Computed values

The reaction Si-O + CH3OH → Si-OCH3 + H-O of one molecule with one Si-O bond in amorphous SiOCN with 11 at.% H (Si₄₀O₄₀N₁₈C₁₀H₁₄ model) (for one representative 1.62 Å Si–O bond, attacked Si coordinated by 2 O and 2 N, leaving O by 2 Si, Si–O–Si angle 130°) was studied in r2SCAN+rVV10 (remark: not checked against measurements; the glass is a bond-switching model), where its pre-reactive complex energy relative to the separated reactants (free molecule and empty glass) equals -0.24 eV.